Relaxed structures from a DFT study of these cases:
- the reaction Li* + F* + iPrOH(g) → Li(OiPr)* + HF(g) at a top Li atom (originally bonded to 5 F) on LiF(100)
- the reaction Li(OiPr)* → Li vacancy + Li(OiPr)(g) at a top Li atom (originally bonded to 5 F) on LiF(100)
- the reaction Li* + F* → Li vacancy + LiF(g) at a top Li atom (originally bonded to 5 F) on LiF(100)
- the reaction Li* + F* + iPrOH(g) → Li vacancy + Li(OiPr)(g) + HF(g) at a top Li atom (originally bonded to 5 F) on LiF(100)
- the etch reaction LiF(s) + iPrOH(g) → Li(OiPr)(g) + HF(g) of bulk LiF (Fm-3m)
- a top Li atom (originally bonded to 5 F) carrying 1 OiPr (the surface has 1 F fewer) on LiF(100)

They can include metastable forms and reference structures, such as a clean host or a free molecule. Learned potentials proposed many of the starting structures, and made any amorphous part.

A slab (C3F74H7Li75O), relaxed in r2SCAN+rVV10 with the first 60 atoms held:
160
Lattice="11.5842 0 0 -5.4514 10.2214 0 0 0 27.5" pbc="T T F"
F 0 0 6
F 2.726 0.682 6
F 5.452 1.363 6
F 8.177 2.044 6
F -0.681 2.726 6
F 2.045 3.407 6
F 4.77 4.088 6
F 7.496 4.77 6
F -1.363 5.451 6
F 1.363 6.133 6
F 4.089 6.814 6
F 6.814 7.496 6
F -2.044 8.177 6
F 0.682 8.859 6
F 3.407 9.54 6
Li 7.155 0.34 6.057
Li 9.881 1.022 6.057
Li 1.022 1.703 6.057
Li 3.748 2.385 6.057
Li 6.473 3.066 6.057
Li 9.199 3.748 6.058
Li 0.341 4.429 6.057
Li 3.066 5.111 6.057
Li 5.792 5.792 6.057
Li -3.066 6.473 6.057
Li -0.341 7.155 6.058
Li 2.385 7.836 6.057
Li 5.111 8.518 6.057
Li -3.748 9.199 6.057
Li -1.022 9.881 6.058
Li 0 0 7.998
F 7.155 0.341 8.009
Li 2.725 0.681 7.998
F 9.881 1.022 8.008
Li 5.451 1.363 7.999
F 1.023 1.704 8.008
Li 8.177 2.044 7.998
F 3.748 2.385 8.009
Li -0.682 2.725 7.998
F 6.474 3.067 8.008
Li 2.044 3.407 7.998
F 9.2 3.748 8.008
Li 4.77 4.088 7.998
F 0.341 4.429 8.008
Li 7.495 4.77 7.998
F 3.067 5.111 8.009
Li -1.363 5.451 7.998
F 5.793 5.792 8.008
Li 1.363 6.133 7.998
F -3.066 6.474 8.008
Li 4.088 6.814 7.998
F -0.34 7.155 8.008
Li 6.814 7.495 7.998
F 2.385 7.837 8.009
Li -2.045 8.177 7.998
F 5.111 8.518 8.008
Li 0.681 8.858 7.998
F -3.747 9.199 8.008
Li 3.407 9.54 7.998
F -1.022 9.881 8.008
Li 7.154 0.341 9.993
F 2.723 0.677 9.997
Li 9.881 1.024 9.994
F 5.45 1.365 9.99
Li 1.023 1.704 9.994
F 8.176 2.045 9.991
Li 3.748 2.384 9.996
F -0.681 2.726 9.991
Li 6.474 3.066 9.995
F 2.046 3.407 9.99
Li 9.198 3.748 9.995
F 4.772 4.092 9.996
Li 0.341 4.429 9.994
F 7.495 4.774 9.996
Li 3.066 5.11 9.994
F -1.367 5.454 9.994
Li 5.789 5.787 9.992
F 1.364 6.132 9.989
Li -3.063 6.471 9.991
F 4.093 6.815 9.996
Li -0.34 7.156 9.993
F 6.814 7.495 9.991
Li 2.385 7.836 9.992
F -2.049 8.177 9.996
Li 5.107 8.52 9.992
F 0.681 8.859 9.99
Li -3.746 9.203 9.993
F 3.412 9.538 9.995
Li -1.021 9.882 9.994
F -5.449 10.217 9.997
Li 6.813 7.491 11.933
Li 0.002 0.008 11.998
F 7.155 0.34 11.973
Li 2.725 0.679 12
F 9.878 1.023 11.969
Li 5.451 1.364 11.99
F 1.028 1.707 11.971
Li 8.176 2.043 11.988
F 3.748 2.384 11.979
Li -0.681 2.728 11.989
F 6.472 3.066 11.975
Li 2.045 3.407 11.987
F 9.201 3.75 11.973
Li 4.77 4.088 11.996
F 0.34 4.429 11.974
Li 7.497 4.765 12.002
F 3.066 5.107 11.972
Li -1.364 5.453 11.994
F 5.802 5.81 11.996
Li 1.361 6.132 11.987
F -3.088 6.486 11.995
Li 4.082 6.811 12
F -0.338 7.153 11.969
F 2.385 7.838 11.969
Li -2.039 8.182 11.997
F 5.132 8.505 11.999
Li 0.683 8.859 11.987
F -3.763 9.175 12.006
Li 3.408 9.54 11.992
F -1.022 9.887 11.971
Li 7.16 0.338 13.928
Li 9.883 1.03 13.926
Li 1.021 1.714 13.926
Li 3.75 2.386 13.932
Li 6.479 3.066 13.935
Li 9.198 3.748 13.93
Li 0.338 4.432 13.928
Li 3.061 5.11 13.927
Li 5.791 5.794 13.941
Li -3.061 6.488 13.942
Li -0.337 7.158 13.927
Li 2.381 7.833 13.923
Li 5.115 8.533 13.94
Li -1.014 9.88 13.925
F -0.006 0.05 13.962
F 2.727 0.685 13.998
F 5.454 1.361 13.988
F 8.181 2.033 13.984
F -0.684 2.738 13.986
F 2.042 3.409 13.987
F 4.768 4.084 13.989
F 7.502 4.737 13.978
F -1.364 5.454 13.988
F 1.353 6.131 13.982
F 4.051 6.802 13.975
F -2 8.194 13.957
F 0.692 8.86 13.985
Li -3.75 9.204 13.967
F 3.408 9.539 13.985
O 6.815 7.497 14.412
C 6.674 7.239 15.799
H 6.191 6.249 15.958
H -2.924 6.373 16.109
H 4.769 8.27 16.075
H -3.02 8.113 16.418
H 6.199 9.276 16.372
C -3.559 7.167 16.513
C 5.782 8.272 16.487
H -3.695 6.953 17.576
H 5.688 8.058 17.554

A slab (C3F74H7Li75O), relaxed in r2SCAN+rVV10 with the first 60 atoms held:
160
Lattice="11.5842 0 0 -5.4514 10.2214 0 0 0 27.5" pbc="T T F"
F 0 0 6
F 2.726 0.682 6
F 5.452 1.363 6
F 8.177 2.044 6
F -0.681 2.726 6
F 2.045 3.407 6
F 4.77 4.088 6
F 7.496 4.77 6
F -1.363 5.451 6
F 1.363 6.133 6
F 4.089 6.814 6
F 6.814 7.496 6
F -2.044 8.177 6
F 0.682 8.859 6
F 3.407 9.54 6
Li 7.155 0.34 6.057
Li 9.881 1.022 6.057
Li 1.022 1.703 6.057
Li 3.748 2.385 6.057
Li 6.473 3.066 6.057
Li 9.199 3.748 6.058
Li 0.341 4.429 6.057
Li 3.066 5.111 6.057
Li 5.792 5.792 6.057
Li -3.066 6.473 6.057
Li -0.341 7.155 6.058
Li 2.385 7.836 6.057
Li 5.111 8.518 6.057
Li -3.748 9.199 6.057
Li -1.022 9.881 6.058
Li 0 0 7.998
F 7.155 0.341 8.009
Li 2.725 0.681 7.998
F 9.881 1.022 8.008
Li 5.451 1.363 7.999
F 1.023 1.704 8.008
Li 8.177 2.044 7.998
F 3.748 2.385 8.009
Li -0.682 2.725 7.998
F 6.474 3.067 8.008
Li 2.044 3.407 7.998
F 9.2 3.748 8.008
Li 4.77 4.088 7.998
F 0.341 4.429 8.008
Li 7.495 4.77 7.998
F 3.067 5.111 8.009
Li -1.363 5.451 7.998
F 5.793 5.792 8.008
Li 1.363 6.133 7.998
F -3.066 6.474 8.008
Li 4.088 6.814 7.998
F -0.34 7.155 8.008
Li 6.814 7.495 7.998
F 2.385 7.837 8.009
Li -2.045 8.177 7.998
F 5.111 8.518 8.008
Li 0.681 8.858 7.998
F -3.747 9.199 8.008
Li 3.407 9.54 7.998
F -1.022 9.881 8.008
Li 7.156 0.341 9.993
F 2.722 0.675 9.999
Li 9.882 1.023 9.994
F 5.45 1.364 9.99
Li 1.023 1.704 9.995
F 8.177 2.045 9.99
Li 3.747 2.384 9.996
F -0.68 2.726 9.99
Li 6.474 3.066 9.993
F 2.046 3.406 9.99
Li 9.199 3.748 9.993
F 4.772 4.092 9.995
Li 0.341 4.43 9.993
F 7.495 4.774 9.995
Li 3.066 5.11 9.993
F -1.367 5.455 9.995
Li 5.789 5.787 9.991
F 1.364 6.133 9.99
Li -3.063 6.472 9.992
F 4.093 6.815 9.996
Li -0.34 7.156 9.994
F 6.815 7.496 9.99
Li 2.385 7.836 9.993
F -2.05 8.177 9.998
Li 5.108 8.52 9.993
F 0.682 8.859 9.99
Li -3.746 9.202 9.996
F 3.413 9.537 9.996
Li -1.022 9.882 9.995
F -5.448 10.216 9.998
Li 6.811 7.49 11.935
Li 0.003 0.006 12.002
F 7.157 0.341 11.972
Li 2.724 0.678 12.002
F 9.88 1.023 11.969
Li 5.452 1.364 11.987
F 1.027 1.706 11.972
Li 8.177 2.043 11.986
F 3.747 2.384 11.978
Li -0.681 2.729 11.984
F 6.471 3.065 11.971
Li 2.045 3.408 11.987
F 9.2 3.75 11.969
Li 4.769 4.086 11.993
F 0.341 4.431 11.971
Li 7.498 4.764 11.999
F 3.067 5.108 11.972
Li -1.364 5.454 11.993
F 5.802 5.808 11.991
Li 1.362 6.132 11.986
F -3.089 6.487 11.999
Li 4.083 6.813 11.999
F -0.339 7.154 11.97
F 2.387 7.838 11.97
Li -2.04 8.183 12.001
F 5.134 8.504 11.999
Li 0.684 8.86 11.985
F -3.763 9.173 12.013
Li 3.41 9.54 11.993
F -1.022 9.886 11.971
Li 7.162 0.339 13.926
Li 9.884 1.031 13.925
Li 1.02 1.714 13.925
Li 3.749 2.386 13.933
Li 6.477 3.062 13.928
Li 9.197 3.747 13.922
Li 0.337 4.435 13.926
Li 3.061 5.111 13.928
Li 5.79 5.788 13.93
Li -3.058 6.487 13.944
Li -0.335 7.161 13.925
Li 2.385 7.833 13.922
Li 5.119 8.531 13.943
Li -1.011 9.883 13.925
F -0.005 0.048 13.966
F 2.728 0.685 14.001
F 5.455 1.362 13.986
F 8.181 2.035 13.982
F -0.686 2.743 13.98
F 2.042 3.41 13.987
F 4.768 4.085 13.986
F 7.503 4.732 13.972
F -1.364 5.456 13.985
F 1.353 6.131 13.982
F 4.052 6.803 13.974
F -1.999 8.195 13.966
F 0.699 8.863 13.98
Li -3.749 9.198 13.983
F 3.412 9.541 13.986
O 6.81 7.487 14.417
C 6.631 7.188 15.791
H 6.06 6.24 15.912
H -3.053 6.147 16.082
H 4.822 8.381 16.085
C -3.622 6.977 16.511
H -3.012 7.882 16.454
C 5.822 8.265 16.513
H 6.336 9.228 16.455
H 7.8 6.737 17.564
H 5.687 8.01 17.566

A molecule (C3H7LiO), relaxed in r2SCAN+rVV10:
12
C3H7LiO
Li 1.597 2.381 1.147
O 0.643 1.158 0.793
C -0.152 0.095 0.435
C 0.691 -1.15 0.158
C -1.01 0.439 -0.784
H -0.847 -0.159 1.261
H 1.368 -0.955 -0.679
H 1.294 -1.396 1.034
H 0.071 -2.017 -0.092
H -1.616 1.323 -0.577
H -1.677 -0.383 -1.061
H -0.361 0.663 -1.636
